| compound | system | functional | remark | E<sub>seg</sub> (vs. middle of the slab, negative = favorable) [eV per Si] |
|---|---|---|---|---|
| isolated slab with 6 metal-atom layers built from bulk P42/nmc Hf<sub>0.5</sub>Zr<sub>0.5</sub>O<sub>2</sub> in the (101) orientation | indexed on a 3.6 × 3.6 × 5.2 Å cell, Hf and Zr in alternate planes, with 2 H2O taken up on each face, doped with 1 Si for Hf per 45 Å² cell, dopants in the second cation layer at the face with the higher vacuum level before doping | PBEsol on r2SCAN+rVV10 geometries | the same calculation in r2SCAN+rVV10 missed its lab check | -0.323 |